DFT results

CaHf<sub>4</sub>S<sub>8</sub> (10-11) [R-3m, no. 166], top layer 2 S, then CaHf<sub>2</sub> and, on the other side, top layer 2 S, then 2 Hf by DFT (r2SCAN) → surface energy averaged over both terminations 0.74 J/m², azimuthally averaged mean surface stress (tensile > 0) 1.2 N/m
Ba5Sn3 [I4/mcm], (101) surface, ending in Ba over Ba and Sn and, on the other side, ending in Ba over Sn, Ba, Sn, Ba and Sn by DFT (r2SCAN) → surface energy averaged over both terminations 0.52 J/m², azimuthally averaged mean surface stress (tensile > 0) 0.4 N/m
Mg<sub>2</sub>SeS (10-10) [P3m1, no. 156], top layer MgSe, then MgS and, on the other side, top layer MgS, then MgSe by DFT (r2SCAN) → surface energy averaged over both terminations 0.55 J/m², position of filled surface states above the valence band edge 0.45 eV, azimuthally averaged mean surface stress (tensile > 0) -0.1 N/m
Zr<sub>2</sub>InN MAX phase (0001), top layer Zr, then N and, on the other side, top layer In, then Zr by DFT (r2SCAN) → surface energy averaged over both terminations 1.86 J/m², azimuthally averaged mean surface stress (tensile > 0) 1.7 N/m
CsRb<sub>2</sub>SiF<sub>7</sub> (210) [P4/mbm, no. 127], top layer Rb, then CsF (out of CsSiF), F, 2 F, Si (out of CsSiF) and 2 F and, on the other side, top layer CsF (out of CsSiF), then 2 F, Rb, F, Rb, Si (out of CsSiF), F and F by DFT (r2SCAN) → surface energy averaged over both terminations 0.26 J/m², position of filled surface states above the valence band edge 0.27 eV, azimuthally averaged mean surface stress (tensile > 0) 0.2 N/m
BaPdSn<sub>3</sub> (112) [I4mm, no. 107], top layer Pd, then BaSn<sub>2</sub> and, on the other side, top layer Sn, then BaSn<sub>2</sub> by DFT (r2SCAN) → surface energy averaged over both terminations 0.63 J/m², azimuthally averaged mean surface stress (tensile > 0) 0.4 N/m
La<sub>2</sub>Zn<sub>2</sub>O<sub>5</sub> (010) [Pnma, no. 62], top layer ZnO, then O and, on the other side, top layer O, then La by DFT (r2SCAN) → surface energy averaged over both terminations 1.14 J/m², empty surface state depth below E<sub>C</sub> 0.34 eV, azimuthally averaged mean surface stress (tensile > 0) 0.2 N/m
Sr<sub>2</sub>Rh<sub>3</sub>IrSb<sub>4</sub> (101) [P-4m2, no. 115], top layer 2 Sr, then IrSb and, on the other side, top layer RhSb, then RhSb and RhSb by DFT (r2SCAN) → surface energy averaged over both terminations 0.88 J/m², azimuthally averaged mean surface stress (tensile > 0) 1.1 N/m
BaSrAs<sub>6</sub> (100) [Cm, no. 8], top layer 2 As, then 2 As and Ba and, on the other side, top layer 2 As, then Sr by r2SCAN+rVV10 → surface energy averaged over both terminations 0.57 J/m², azimuthally averaged mean surface stress (tensile > 0) 0.6 N/m
TeSe [P1], (11-1) surface, ending in half a plane of Se over Se and Te and, on the other side, ending in half a plane of Se over Te, Te, Se and Te by r2SCAN+rVV10 → surface energy averaged over both terminations 0.29 J/m², azimuthally averaged mean surface stress (tensile > 0) 0.3 N/m
Sr3Ru4Ga4 [I-43m], (211) surface, ending in half a plane of Ga over 2 Ga and, on the other side, ending in half a plane of Ga over SrRuGa by DFT (r2SCAN) → surface energy averaged over both terminations 1.35 J/m², azimuthally averaged mean surface stress (tensile > 0) 1.3 N/m
Sr<sub>21</sub>In<sub>8</sub>Pb<sub>7</sub> (100) [Fm-3m, no. 225], top layer half a plane of Sr, then 4 Sr and 4 In and, on the other side, top layer half a plane of Sr, then Sr<sub>5</sub>Pb<sub>5</sub> by DFT (r2SCAN) → surface energy averaged over both terminations 0.66 J/m², azimuthally averaged mean surface stress (tensile > 0) 0.2 N/m
BaY<sub>2</sub>PtO<sub>5</sub> (001) [P4/mbm, no. 127], top layer half a plane of O, then Y<sub>2</sub>O and, on the other side, top layer half a plane of O, then BaPt by DFT (r2SCAN) → surface energy averaged over both terminations 1.48 J/m², empty surface state depth below E<sub>C</sub> 1.80 eV, azimuthally averaged mean surface stress (tensile > 0) 0.0 N/m
niobium dioxyfluoride (NbO<sub>2</sub>F) [Cc, no. 9], (110) face, top layer half a plane of O, then F and Nb and, on the other side, top layer F, then half a plane of O and Nb by DFT (r2SCAN) → surface energy averaged over both terminations 0.84 J/m², azimuthally averaged mean surface stress (tensile > 0) -0.7 N/m
Mn<sub>2</sub>CoGe (001) [Imm2, no. 44], top layer MnGe, then MnCo and, on the other side, top layer MnCo, then MnGe by DFT (r2SCAN) → surface energy averaged over both terminations 1.42 J/m², azimuthally averaged mean surface stress (tensile > 0) 1.3 N/m
LaSi<sub>2</sub>P<sub>6</sub> (130) [Cmc2<sub>1</sub>, no. 36], top layer P, then P and 3 P and, on the other side, top layer 3 P, then LaSiP<sub>2</sub>, LaSiP, P, 3 P, P, LaP, P, LaSiP, Si<sub>2</sub>P<sub>2</sub>, SiP, P, SiP, P, SiP<sub>3</sub>, SiP<sub>3</sub>, P, SiP, P, SiP, Si<sub>2</sub>P<sub>2</sub>, LaSiP, P, LaP, P, 3 P, P, LaSiP, LaSiP<sub>2</sub>, 3 P and P by DFT (r2SCAN) → surface energy averaged over both terminations 0.84 J/m², azimuthally averaged mean surface stress (tensile > 0) 0.6 N/m